Simulation summary

DFT (r2SCAN) gives hexagonal Zn3Ni2Ca (P6/mmm, #191) a formation energy from the elements of -0.3 eV atom⁻¹.
DFT (r2SCAN) gives orthorhombic GaFeMnO4 (Imma, #74) a formation energy from the elements of -1.9 eV atom⁻¹.
DFT (LDA) predicts that CaNi2Ga2 (I4/mmm) has a formation energy from the elements of -0.5 eV atom⁻¹.
DFT (r2SCAN) gives hexagonal Al4NiSc3Si (P-6, #174) a formation energy from the elements of -0.7 eV atom⁻¹.